Computed values

[r²SCAN with semicore states] amorphous mixed oxide of indium, gallium and zinc in the atomic proportions 4:2:3, In atom (bonded to 6 O at 2.12 to 2.38 Å), defect-free, quenched sample 2 (remark: such values missed their lab check, which had only other elements; a learned potential made the glass; the sign means little, as η is near 1): ¹¹⁵In quadrupolar coupling constant C_Q = 187 MHz
[a collision-limit estimate on ωB97M-V//PBE0-D3(BJ)] gas-phase reaction Zr(OMe)3(OtBu) → Zr(OMe)2(OtBu) + OMe (remark: not checked against measurements): upper-bound log10 k(p→∞) at 200 °C, with k in s⁻¹ = -31.6, upper-bound log10 k(p→∞) at 300 °C, with k in s⁻¹ = -22.6, upper-bound log10 k(p→∞) at 400 °C, with k in s⁻¹ = -16.2
[ωB97M-V without VV10//ωB97X-D3(BJ)] gaseous VCp, name: (cyclopentadienyl)vanadium: electric dipole moment = 1.57 D
[rev-vdW-DF2//r²SCAN+rVV10] HNMe2 adsorbed on β-Si3N4(0001) with 6.0 NH2 and 6.0 NH per nm², coverage 0.67 per nm², intact (remark: not checked against measurements): adsorption energy (negative if bound) = -0.35 eV
[r²SCAN ΔSCF on r²SCAN+rVV10 geometries] hydroxylated monoclinic ZrO2(-111), with 4.5 bridging OH per nm², C atom (in C6H5S; bonded to H and 2 C; one of 5 alike) of reacted PhSH (split into C6H5S (on Zr) and H (on O)), coverage 0.75 per nm² (remark: not checked against measurements; other products may be lower): core-level C 1s binding-energy shift (relative to C bonded to H and 2 C in gaseous PhSH, 1.39 and 1.40 Å from its heavy neighbours) = -1.36 eV, initial-state part of the C 1s shift (relative to C bonded to H and 2 C in gaseous PhSH, 1.39 and 1.40 Å from its heavy neighbours) = -0.16 eV, final-state (screening) part of the C 1s shift (relative to C bonded to H and 2 C in gaseous PhSH, 1.39 and 1.40 Å from its heavy neighbours) = -1.20 eV
[hybrid DFT (HSE06)] V_O in a-In-Ga-O (In:Ga = 1:1), 180-atom sample no. 8, Fermi level at the conduction band minimum, against ½O2 (remark: a learned potential made the glass; not checked against measurements): E_f + E_m (lowest formation energy, long-range migration barrier), q = +2 = 3.63 eV
[DFT (r2SCAN)] amorphous mixed oxide of indium, gallium and zinc in the atomic proportions 1:3:6, O atom (bonded to 1 In, 1 Ga and 2 Zn; 3.90 Å from the defect) at interstitial H (charge -1; as a hydroxyl; nearest metals Zn at 2.4 Å, Ga at 2.4 Å, Zn at 2.6 Å, Ga at 2.9 Å and Zn at 3.2 Å) (remark: such values missed their lab check; a learned potential made the glass; it may ionize in a larger cell; metals trap two of the electrons, and in HSE06 such forms are almost never as stable as charge +1): ¹⁷O quadrupolar coupling constant C_Q = -2.42 MHz, quadrupole asymmetry parameter η = 0.41
[a collision-limit estimate on ωB97M(2)//PBE0-D3(BJ)] gas-phase reaction RhCp(CO)(thf) → RhCp(CO) + THF, thf: tetrahydrofuran (remark: not checked against measurements; a ground state's spin is unsure): upper-bound log10 k(p→∞) at 200 °C, with k in s⁻¹ = 6.9, upper-bound log10 k(p→∞) at 300 °C, with k in s⁻¹ = 9.0, upper-bound log10 k(p→∞) at 400 °C, with k in s⁻¹ = 10.4
[transition-state theory on ωB97M-V//r²SCAN+rVV10] amorphous Al2O3 with 7.2 OH/nm², Mo(CO)6 adsorbed on a full inhibitor layer of 1-octanethiol (bound by OctSH + OH* → C8H17S* + H2O; 4.5 per nm²), less one molecule per cell,, 1.11 nm² cell (remark: not checked against measurements; one patch of a glass that a learned potential made; the slab has a lower form; with estimated vibrations): activation energy for molecular desorption from the Arrhenius equation at 250 °C = 0.36 eV, decadic logarithm of the molecular desorption rate constant in s⁻¹ at 150 °C = 12.1, decadic logarithm of the molecular desorption rate constant in s⁻¹ at 250 °C = 12.9
[r²SCAN-D4//ωB97X-D3(BJ)] gas-phase dissociative ionization e⁻ + BCl3(NHMe2) → BCl3 + HNMe2⁺ + 2 e⁻ (remark: not checked against measurements): thermochemical threshold E_th(0 K) = 9.24 eV
[B3LYP-D4/C-PCM with no outer waters] aqueous [Co(C6H4N3)(H2O)5]⁺, octahedral, quartet, ligand bound by 1 ring N; ligand, in any protonation state: benzotriazole: harmonic frequency of the highest-energy normal mode = 3827 cm^-1
[r²SCAN+rVV10] one Al adatom on unsupported graphene with one missing C atom, under 4% biaxial tension, at the transition state for passing through: atom–sheet distance, measured from the sheet's mid-plane = 0.00 Å, Bader effective charge of Al, positive for electron loss = 2.37 e, Hirshfeld moment on Al = 0.08 μ_B, net spin moment = 1 μ_B, r_min(Al–C) = 1.78 Å, deformation energy of the sheet = 0.65 eV
[r²SCAN+rVV10 with HSE06 band edges] h-BN [P63/mmc], Mg on B's site (remark: such peaks were too low in GaN; this method missed its lab check on levels): photoluminescence peak energy for radiative recombination of a conduction-band electron with the defect in charge state 0 = 2.74 eV
[LAK on r²SCAN geometries] non-crystalline InGaZnO4 formed by cooling at 270 kelvin per picosecond, In atom (with a share of the trapped electrons; neighbours O at 2.10, 2.24, 2.26 and 2.38 Å; nearest metal In at 2.95 Å; 2.73 Å from the defect) at an O vacancy holding one H (charge -1; as H on metal; the missing O was bonded to 2 In and 1 Ga; nearest metals Ga at 1.6 Å, In at 2.1 Å, In at 2.7 Å, Ga at 3.5 Å and Ga at 3.6 Å) (remark: such values missed their lab check, which had only other elements; a learned potential made the glass; it may ionize in a larger cell; metals trap two of the electrons, and in HSE06 such forms are almost never as stable as charge +1): ¹¹⁵In quadrupolar coupling constant C_Q = -194 MHz, quadrupole asymmetry parameter η = 0.50
[ωB97M-V//PBE0-D3(BJ)] gas-phase reaction SiHMe3 + NH3 → SiMe3(NH2) + H2: reaction enthalpy at 298 K = -45.7 kJ/mol, ΔG_r at 298 K and 1 bar = -40 kJ/mol, ΔG_r at 500 K and 1 bar = -38 kJ/mol, ΔG_r at 700 K and 1 bar = -37 kJ/mol
[r²SCAN + a Boltzmann size-effect model] C49 HfSi2 [Cmcm], (011) top surface, current along [100], single crystal with fully diffuse surfaces (remark: not checked against measurements; its bulk resistivity comes from a calculation that missed its lab check): square-wire resistivity at 295 K and 5 nm linewidth = 53.6 micro-ohm cm, square-wire resistivity at 295 K and 10 nm linewidth = 33.8 micro-ohm cm, square-wire resistivity at 295 K and 20 nm linewidth = 23.6 micro-ohm cm
[r²SCAN+rVV10 with HSE06 band edges] 2H-WS2 [P63/mmc], Ni substitutional on W, in the growth that favours it most, with chemical potentials relative to the elements of -0.71 eV for Ni and -2.04 eV for W (remark: not checked against measurements): defect formation energy ΔH_D,q (q = +1, E_F = E_V) = 3.12 eV, defect formation energy ΔH_D,q (q = 0, E_F = E_V) = 3.12 eV, defect formation energy ΔH_D,q (q = -3, E_F = E_V) = 6.99 eV
[r²SCAN+rVV10//rev-vdW-DF2] MoCl(ads) → Mo(ads) + Cl(ads) on Si-covered Mo(110) (14.3 Si atoms/nm²), 1.12 nm² cell (remark: the same calculation in rev-vdW-DF2 missed its lab check on clean surfaces' barriers; the surface itself rearranges; the barrier may be too high, as the path starts above the reactants' lowest state): activation barrier relative to the adsorbed reactant = 0.53 eV, E_a,rev (from separately adsorbed products) = 0.44 eV
[B2GP-PLYP-D3(BJ)//ωB97X-D3(BJ)] dissociative ionization of gaseous OAc by electron impact to give CO2 + CH3⁺ + 2 e⁻, parent molecule: the neutral radical of the acetato ligand (remark: not checked against measurements): thermochemical threshold E_th(0 K) = 9.07 eV
[PBEsol on r²SCAN+rVV10 geometries] metal-ferroelectric-metal stack of (001)-oriented P4mm BaTiO3 and Pt(001) electrodes at zero bias, 13 cation planes thick, ending in BaO, fcc Pt strained to fit the film, abrupt single-domain model (remark: the same calculation in r2SCAN+rVV10 missed its lab check; includes any change in the interface's bonding): n-type Schottky barrier for P away from the electrode relative to P toward it = -0.38 eV
[rev-vdW-DF2] the reaction cyclo[CCHCH(O)CH2CH2CH]* → cyclo[CCCH2CH2CH(O)CH]* + H* on Ru(0001) (remark: this method missed its lab check): activation barrier relative to the adsorbed reactant = 0.44 eV
[a collision-limit estimate on r²SCAN-D4//PBE0-D3(BJ) with Lindemann falloff] gas-phase reaction Al(C2H5)2(EtCp) → Al(cyclo[C(CH2)CHCHCHCH])(C2H5)2 + CH3 (remark: not checked against measurements): log10 of the upper limit to the rate constant in s⁻¹ at 300 °C in 100 Pa of N2 = -6.2
[DFT-PBEsol] Zn-Si co-doped wurtzite AlN with 16.7% Zn and 16.7% Si on the cation sites, (0001) film at -1% biaxial strain, one quasi-random Al32Zn8Si8N48 cell, single domain (remark: not checked against measurements): e33 = 1.10 C/m², e31 = -0.63 C/m², e15 = -0.41 C/m², effective piezoelectric stress coefficient e31,f of a clamped film = -0.94 C/m²
[scalar-relativistic MP2] isolated neutral Y–Nb diatomic system, lowest electronic state found, relative to the separate atoms (remark: not checked against measurements): energy relative to the separated atoms at R = 0.9 Å = 310.6 eV, energy relative to the separated atoms at R = 1 Å = 196.6 eV, energy relative to the separated atoms at R = 1.1 Å = 124.1 eV, energy relative to the separated atoms at R = 1.2 Å = 78.57 eV, energy relative to the separated atoms at R = 1.3 Å = 49.36 eV, energy relative to the separated atoms at R = 1.4 Å = 29.80 eV
[DFT-PBEsol] polar orthorhombic (space group No. 29) ZrO2 co-substituted with Y (3.12% of cation sites) and Sc (3.12% of cation sites) plus compensating O-site vacancies (1.56% of O sites), stress-free, one quasi-random Zr30YScO63 cell, single domain, axis 1 the long one and 3 along the polarization as counted from fluorite (remark: not checked against measurements): C11 = 350 GPa, C22 = 365 GPa, C33 = 362 GPa, C23 = 126 GPa, C13 = 113 GPa, C12 = 143 GPa
[scalar-relativistic PBE0] isolated neutral He–Si diatomic system, lowest electronic state found, relative to the separate atoms (remark: not checked against measurements): energy relative to the separated atoms at R = 2 Å = 0.189 eV, energy relative to the separated atoms at R = 2.2 Å = 0.085 eV, energy relative to the separated atoms at R = 2.4 Å = 0.032 eV, energy relative to the separated atoms at R = 2.6 Å = 0.007 eV
[harmonic transition-state theory on optB88-vdW//rev-vdW-DF2] reaction Al(acac)(CH3)2* → Al(acac)(CH3)* + CH3* on Al/Ir-terminated IrAl(110), acac: acetylacetonate (remark: the same calculation in rev-vdW-DF2 missed its lab check on barriers): log10(k_rev/s⁻¹) at 300 °C, per site at unit coverages = 4.1, log10 of the reaction probability per incident gas molecule at 300 °C = 0.0
[r²SCAN on r²SCAN+rVV10 geometries] Pca2_1 Hf0.5Zr0.5O2 (001) slab in vacuum (6 cation layers), polar axis c, Hf and Zr in alternate planes, at -3% biaxial strain, bare, faces named by its polarization as cut (remark: not checked against measurements): energy of the equally strained parent crystal relative to the unstrained bulk monoclinic (P21/c) phase = 165.9 meV per cation
[hybrid DFT (HSE06)] ferroelectric LiTaO3 [R3c], Cl substitutional on O (remark: this method missed its lab check on levels): ZPL energy for hole capture by the 0 charge state = 5.15 eV, relaxation energy E_rel (hole capture, initial charge 0) = 0.90 eV, average phonon energy ⟨ħω⟩ for hole trapping at a defect of charge 0 = 87 meV, Huang–Rhys factor S (lower bound, hole capture, q = 0) = 10.4, classical activation energy for non-radiative capture of a hole by the defect with charge 0 = 5.02 eV, vertical emission energy for radiative hole capture by the 0 state = 4.25 eV
[r²SCAN ΔSCF on r²SCAN+rVV10 geometries] adsorbate-free Co(0001), F atom (bonded to 3 Co of the surface; one of 2 alike) of reacted XeF2 (split into Xe (with no bond to the surface) and 2 × F (on Co)), coverage 1.19 per nm² (remark: not checked against measurements; other products may be lower): ΔBE(F 1s) vs. F bonded to Xe in XeF2(g) (adsorbate-free surface work function Φ added) = -2.55 eV, initial-state term of ΔE_B(F 1s) relative to F attached to Xe in XeF2 gas, after adding the work function Φ of the adsorbate-free surface = 0.31 eV, core-hole screening part of the F 1s CLS relative to F bonded to Xe in an isolated XeF2 molecule, with the pre-adsorption surface work function added to the binding energy = -2.86 eV
[hybrid DFT (HSE06)] amorphous In-Ga oxide (In:Ga = 2:1), O vacancy (charge +1; the missing O was bonded to 1 In and 2 Ga; nearest metals Ga at 1.8 Å, Ga at 2.1 Å, In at 2.3 Å, In at 3.1 Å and In at 3.5 Å) (remark: not checked against measurements; a learned potential made the glass; it may ionize in a larger cell): energy measured from the midpoint of the two neighbouring charge states' energies (never thermodynamically stable if positive) = 0.95 eV
[r²SCAN+rVV10] amorphous SiO2 with a surface OH density of 4.1 nm⁻², etch step (*O)2SiF2 + Cl2(g) → (*O)SiClF2 + *OCl (Cl2 breaking the Si-O back bond; once the site has reacted with 1 HF), at the Si that starts bonded to F at 1.57, F at 1.58, O at 1.61 and O at 1.61 Å, whose 1.61 Å bond breaks, 1.45 nm² cell (remark: one patch of a glass that a learned potential made; one site of one small amorphous model; the surface is metastable, as it has a lower form; charges from the smooth valence density): partial charge (Bader) on the reacting oxygen at the transition state = -1.16 e, partial charge (Bader) on the reacting silicon at the transition state = 3.20 e